DFT results

According to PBEsol, the neutral point defect V(W) (site 3 of 3) in W3MoO8 (Cm, no. 8) (36-atom cell) has a density of states within about 0.4 eV of the Fermi energy of 0.181 states/eV per atom.
At the HSE06 level, SrTaIr2Al (I-4m2, no. 119) shows a density of states within about 0.4 eV of the Fermi energy of 0.537 states/eV per atom.